HSE06 on r²SCAN geometries run on amorphous-phase InGaZnO4, O atom (bonded to 2 Ga and 1 Zn; to 1 In, 2 Ga and 1 Zn without the defect; 3.25 Å from the defect) at an O vacancy holding two H (charge +2; as one H on metal and a hydroxyl; the missing O was bonded to 2 Ga and 1 Zn; nearest metals Ga at 1.8 Å, Ga at 1.9 Å, Zn at 2.5 Å, Zn at 3.9 Å and Ga at 3.9 Å) (remark: such values missed their lab check; a learned potential made the glass) finished: oxygen-17 quadrupolar coupling C_Q = 3.84 MHz